Calculated properties

Q: What does r2SCAN+rVV10 + harmonic transition-state theory on rescaled rev-vdW-DF2 geometries and vibrations give for N diffusion toward the bulk at the Ru(0001) surface (weakest-bound atom of a 5.2 atoms/nm² N adlayer (3 per supercell), from its preferred adsorption site to its preferred subsurface site in the top 2.15 Å, others still adsorbed) (remark: not checked against measurements)?
A: The common logarithm of the first-order rate constant (s⁻¹) at 200 °C is -17.3, the common logarithm of the first-order rate constant (s⁻¹) at 300 °C is -12.0 and the common logarithm of the first-order rate constant (s⁻¹) at 400 °C is -8.3.

Q: What does rev-vdW-DF2 with HSE06 band edges give for a hydrogen substitutional on arsenic in CuAu-ordered Ga0.5Al0.5As [No. 115] (atomically ordered alloy, each species in equilibrium with its pure elemental phase) (remark: not checked against measurements)?
A: The defect formation energy at mid-gap is 2.78 eV and the ground-state defect charge for E_F − E_V = E_g/2 is 0.00 e.

Task: estimate the harmonic transition-state theory on rev-vdW-DF2 result for the dissociation of adsorbed Al(CH3CH(CH2)CH3)(Cp) into adsorbed Al(Cp) and CH3CH(CH2)CH3 fragments on the Al/Rh-terminated RhAl(110) surface (remark: this method missed its lab check on barriers).
Answer: base-10 logarithm of the forward reaction rate constant in s⁻¹ at 200 °C 2.8, base-10 logarithm of the forward reaction rate constant in s⁻¹ at 300 °C 4.8, base-10 logarithm of the forward reaction rate constant in s⁻¹ at 400 °C 6.2 and log10 of the reverse rate constant in s⁻¹ at 300 °C, per site at unit coverages 4.6

Q: What does r2SCAN+rVV10 give for a single Cu adatom on two layers of pseudomorphic Rh on Cu(111) (remark: the slab's magnetism may be an artefact; the added element's arrangement is assumed)?
A: The d_TS(ad–Rh), shortest, lowest-barrier hop is 2.43 Å, the height above the topmost atom of the clean surface at the saddle point of the lowest-barrier hop is 1.54 Å, the atoms-in-molecules (AIM) charge at the saddle point of the minimum-barrier hop is 0.20 e and the absolute Hirshfeld spin moment of the adatom at the saddle point of the easiest hop is 0.00 μB.